Q: What does r2SCAN give for a Zn atom (bonded to 4 O at 1.86 to 2.05 Å) in low-density amorphous InGaZnO4 (5.24 g/cm³) (melt-quench model no. 4, without defects) (remark: such values missed their lab check; a learned potential made the glass)?
A: The quadrupole coupling C_Q of ⁶⁷Zn is -25.5 MHz and the field-gradient asymmetry η is 0.04.